First-principles data

We ran HSE06 (partly with r2SCAN force constants) + T-matrix on the point defect Gd_{Si} in 4H-SiC (4H structure, k site of the Si sublattice, defect charge -1) (remark: not checked against measurements; the defect's scattering is probably a little low; a charged defect's resonance can depend on the cell's size; from a small supercell, whose images affect the defect strongly) and found that its first (lowest) phonon-scattering resonance frequency, from phase shifts, whether sharp or broad is 3.0 THz. When Si on Ga's site in ZnInGaO4 (R3m) (ordered model, charge +1) is calculated with HSE06 (partly with r2SCAN force constants) + T-matrix (remark: not checked against measurements; the defect's scattering is probably a little low; a charged defect's resonance can depend on the cell's size; the real, disordered material conducts heat much less well), the first (lowest) phonon-scattering resonance frequency, from phase shifts, whether sharp or broad is 5.5 THz.